Simulation summary

Calculations on polar orthorhombic (Pca21) Hf0.5Zr0.5O2 with Be on 9.38% of the cation sites and compensating vacancies on 4.69% of the O sites (stress-free, one quasi-random Zr15Hf14Be3O61 cell, single domain, axis 1 the long one and 3 along the polarization as counted from fluorite) with DFT (LDA) (remark: not checked against measurements) yield a piezoelectric constant e33 of -0.81 C/m², a piezoelectric constant e31 of -0.67 C/m², a piezoelectric constant e32 of -0.85 C/m², a piezoelectric constant e15 of 0.00 C/m² and a piezoelectric constant e24 of 0.50 C/m².
Calculations on boron-doped wurtzite Al0.75Sc0.25N (8.33% of cation sites) (film orientation (0001), +3% biaxial strain, single quasi-random Al32Sc12B4N48 supercell, mono-domain) with DFT-PBEsol (remark: not checked against measurements) yield a piezoelectric constant e33 of 3.45 C/m², a piezoelectric constant e31 of -0.52 C/m², a piezoelectric constant e15 of -0.08 C/m² and a piezoelectric constant e31,f of a clamped film of -3.13 C/m².
With DFT-PBEsol, we obtain for boron-doped wurtzite AlN (8.33% of cation sites) (film orientation (0001), +3% biaxial strain, single quasi-random Al44B4N48 supercell, mono-domain) (remark: not checked against measurements) a piezoelectric constant e33 of 2.28 C/m², a piezoelectric constant e31 of -0.46 C/m², a piezoelectric constant e15 of -0.05 C/m² and a piezoelectric constant e31,f of a clamped film of -1.36 C/m².
With DFT-r2SCAN, we obtain for Pca2₁ ZrO2 with 6.25% Sc on cation sites, compensated by vacancies on 1.56% of O sites (single-domain (001) epitaxial film at +1% in-plane biaxial strain, single Zr30Sc2O63 SQS, 1 ∥ long axis, 3 ∥ polarization defined relative to the fluorite phase) (remark: not checked against measurements) a piezoelectric constant e33 of -1.60 C/m², a piezoelectric constant e31 of -2.29 C/m², a piezoelectric constant e32 of -1.84 C/m², a piezoelectric constant e15 of -0.40 C/m² and a piezoelectric constant e24 of 0.63 C/m².
With DFT-HSE06, we obtain for layered La-doped Pca2₁ ZrO2, La on 6.25% of cation sites filling adjacent cation planes ⊥ b in turn, with compensating vacancies on 1.56% of O sites (fully relaxed Zr30La2O63 supercell, single-domain, x_1 along the long axis and x_3 along P, with P referenced to fluorite) (remark: not checked against measurements) a piezoelectric constant e33 of -1.44 C/m², a piezoelectric constant e31 of -2.22 C/m², a piezoelectric constant e32 of -1.68 C/m², a piezoelectric constant e15 of -0.49 C/m² and a piezoelectric constant e24 of 0.57 C/m².
Calculations on wurtzite AlN alloyed with Mg and Ti at 12.5% and 12.5% of the cation sites, respectively (zero external stress, random alloy modelled by one Al36Mg6Ti6N48 SQS, no domain walls) with DFT (LDA) (remark: not checked against measurements) yield a piezoelectric constant e33 of 2.17 C/m², a piezoelectric constant e31 of -0.69 C/m², a piezoelectric constant e15 of -0.28 C/m² and a piezoelectric constant e31,f of a clamped film of -1.75 C/m².
With DFT-PBEsol, we obtain for wurtzite AlN alloyed with Ga and Lu at 8.33% and 8.33% of the cation sites, respectively (zero external stress, random alloy modelled by one Al40Ga4Lu4N48 SQS, no domain walls) (remark: not checked against measurements) a piezoelectric constant e33 of 1.61 C/m², a piezoelectric constant e31 of -0.61 C/m², a piezoelectric constant e15 of -0.35 C/m² and a piezoelectric constant e31,f of a clamped film of -1.19 C/m².
With DFT-r2SCAN, we obtain for wurtzite AlN alloyed with Mg and Hf at 8.33% and 8.33% of the cation sites, respectively (film orientation (0001), +1% biaxial strain, single quasi-random Al40Mg4Hf4N48 supercell, mono-domain) (remark: not checked against measurements) a piezoelectric constant e33 of 2.09 C/m², a piezoelectric constant e31 of -0.59 C/m², a piezoelectric constant e15 of -0.22 C/m² and a piezoelectric constant e31,f of a clamped film of -1.44 C/m².
Calculations on indium-doped wurtzite Ga0.75Sc0.25N (16.7% of cation sites) (zero external stress, random alloy modelled by one Ga28Sc12In8N48 SQS, no domain walls) with DFT-HSE06 (remark: not checked against measurements) yield a piezoelectric constant e33 of 1.42 C/m², a piezoelectric constant e31 of -0.51 C/m², a piezoelectric constant e15 of -0.28 C/m² and a piezoelectric constant e31,f of a clamped film of -1.15 C/m².
Calculations on Pca2₁ ZrO2 with 6.25% Al on cation sites, compensated by vacancies on 1.56% of O sites (single-domain (001) epitaxial film at -1% in-plane biaxial strain, single Zr30Al2O63 SQS, 1 ∥ long axis, 3 ∥ polarization defined relative to the fluorite phase) with DFT (LDA) (remark: not checked against measurements) yield a piezoelectric constant e33 of -1.05 C/m², a piezoelectric constant e31 of -0.28 C/m², a piezoelectric constant e32 of -1.53 C/m², a piezoelectric constant e15 of -0.01 C/m² and a piezoelectric constant e24 of 1.10 C/m².
Calculations on polar orthorhombic ZrO2 with Ce substituting for 3.12% of the cations (stress-free, one Zr31CeO64 SQS, monodomain, 1 = long axis, 3 = polarization direction with fluorite as the nonpolar reference) with DFT-r2SCAN (remark: not checked against measurements) yield a piezoelectric constant e33 of -1.54 C/m², a piezoelectric constant e31 of -1.93 C/m², a piezoelectric constant e32 of -1.91 C/m², a piezoelectric constant e15 of -0.29 C/m² and a piezoelectric constant e24 of 0.73 C/m².
With r²SCAN+rVV10, we obtain for wurtzite GaN with Zn on 12.5% of the cation sites and Mo on 4.17% of the cation sites (stress-free, one quasi-random Ga40Zn6Mo2N48 cell, single domain) (remark: not checked against measurements) a piezoelectric constant e33 of 0.82 C/m², a piezoelectric constant e31 of -0.42 C/m², a piezoelectric constant e15 of -0.25 C/m² and a piezoelectric constant e31,f of a clamped film of -0.65 C/m².
Calculations on wurtzite AlN with Sc on 16.7% of the cation sites ((0001) film at 0% biaxial strain, one quasi-random Al40Sc8N48 cell, single domain) with DFT-PBEsol (remark: not checked against measurements) yield a piezoelectric constant e33 of 2.08 C/m², a piezoelectric constant e31 of -0.72 C/m², a piezoelectric constant e15 of -0.30 C/m² and a piezoelectric constant e31,f of a clamped film of -1.71 C/m².
Calculations on indium-doped wurtzite AlN (8.33% of cation sites) (film orientation (0001), -2% biaxial strain, single quasi-random Al44In4N48 supercell, mono-domain) with DFT-PBEsol (remark: not checked against measurements) yield a piezoelectric constant e33 of 1.16 C/m², a piezoelectric constant e31 of -0.74 C/m², a piezoelectric constant e15 of -0.50 C/m² and a piezoelectric constant e31,f of a clamped film of -1.05 C/m².
With DFT (LDA), we obtain for wurtzite GaN alloyed with Mg and Nb at 4.17% and 2.08% of the cation sites, respectively (zero external stress, random alloy modelled by one Ga45Mg2NbN48 SQS, no domain walls) (remark: not checked against measurements) a piezoelectric constant e33 of 0.90 C/m², a piezoelectric constant e31 of -0.47 C/m², a piezoelectric constant e15 of -0.31 C/m² and a piezoelectric constant e31,f of a clamped film of -0.71 C/m².
With DFT-HSE06, we obtain for anion-substituted WZ Zn0.67Mg0.33O ([S] = 2.08% of anions) (zero external stress, random alloy modelled by one Zn32Mg16O47S SQS, no domain walls) (remark: not checked against measurements) a piezoelectric constant e33 of 1.32 C/m², a piezoelectric constant e31 of -0.57 C/m², a piezoelectric constant e15 of -0.42 C/m² and a piezoelectric constant e31,f of a clamped film of -1.24 C/m².
With DFT-PBEsol, we obtain for polar orthorhombic (Pca21) HfO2 with La on 12.5% of the cation sites and Ta on 12.5% of the cation sites (stress-free, one quasi-random Hf24La4Ta4O64 cell, single domain, axis 1 the long one and 3 along the polarization as counted from fluorite) (remark: not checked against measurements; the polar phase is strongly distorted) a piezoelectric constant e33 of -2.41 C/m², a piezoelectric constant e31 of -2.43 C/m², a piezoelectric constant e32 of -1.72 C/m², a piezoelectric constant e15 of -0.42 C/m² and a piezoelectric constant e24 of 0.70 C/m².
With DFT-r2SCAN, we obtain for lanthanum-doped wurtzite Al0.67Sc0.33N (16.7% of cation sites) (film orientation (0001), -1% biaxial strain, single quasi-random Al24Sc16La8N48 supercell, mono-domain) (remark: not checked against measurements) a piezoelectric constant e33 of 1.80 C/m², a piezoelectric constant e31 of -0.74 C/m², a piezoelectric constant e15 of -0.57 C/m² and a piezoelectric constant e31,f of a clamped film of -1.73 C/m².
With DFT-PBEsol, we obtain for polar orthorhombic (Pca21) ZrO2 with Zn on 3.12% of the cation sites and compensating vacancies on 1.56% of the O sites ((111) film at 0% biaxial strain, one quasi-random Zr31ZnO63 cell, single domain, axis 1 the long one and 3 along the polarization as counted from fluorite) (remark: not checked against measurements) a piezoelectric constant e33 of -1.45 C/m², a piezoelectric constant e31 of -1.56 C/m², a piezoelectric constant e32 of -1.82 C/m², a piezoelectric constant e15 of -0.23 C/m² and a piezoelectric constant e24 of 0.72 C/m².
With DFT-HSE06, we obtain for wurtzite AlN:Ge with 18.8% cation-site substitution and 6.25% of cation sites vacant for charge compensation (zero external stress, random alloy modelled by one Al36Ge9N48 SQS, no domain walls) (remark: not checked against measurements) a piezoelectric constant e33 of 1.49 C/m², a piezoelectric constant e31 of -0.61 C/m², a piezoelectric constant e15 of -0.31 C/m² and a piezoelectric constant e31,f of a clamped film of -1.04 C/m².
With DFT (LDA), we obtain for wurtzite GaN with Sc on 41.7% of the cation sites ((0001) film at -1% biaxial strain, one quasi-random Ga28Sc20N48 cell, single domain) (remark: not checked against measurements) a piezoelectric constant e33 of 1.68 C/m², a piezoelectric constant e31 of -0.62 C/m², a piezoelectric constant e15 of -0.32 C/m² and a piezoelectric constant e31,f of a clamped film of -1.66 C/m².
With DFT-PBEsol, we obtain for gadolinium-doped wurtzite AlN (8.33% of cation sites) (film orientation (0001), -3% biaxial strain, single quasi-random Al44Gd4N48 supercell, mono-domain) (remark: not checked against measurements) a piezoelectric constant e33 of 1.09 C/m², a piezoelectric constant e31 of -0.77 C/m², a piezoelectric constant e15 of -0.61 C/m² and a piezoelectric constant e31,f of a clamped film of -1.12 C/m².
With DFT-PBEsol, we obtain for wurtzite AlN:Hf with 6.25% cation-site substitution and 2.08% of cation sites vacant for charge compensation (film orientation (0001), +3% biaxial strain, single quasi-random Al44Hf3N48 supercell, mono-domain) (remark: not checked against measurements) a piezoelectric constant e33 of 2.76 C/m², a piezoelectric constant e31 of -0.48 C/m², a piezoelectric constant e15 of -0.15 C/m² and a piezoelectric constant e31,f of a clamped film of -1.94 C/m².
Calculations on polar orthorhombic ZrO2 with Ti substituting for 12.5% of the cations (single-domain (111) epitaxial film at +2% in-plane biaxial strain, single Zr28Ti4O64 SQS, 1 ∥ long axis, 3 ∥ polarization defined relative to the fluorite phase) with DFT-PBEsol (remark: not checked against measurements) yield a piezoelectric constant e33 of -3.12 C/m², a piezoelectric constant e31 of -4.45 C/m², a piezoelectric constant e32 of -3.53 C/m², a piezoelectric constant e15 of -0.56 C/m² and a piezoelectric constant e24 of 0.75 C/m².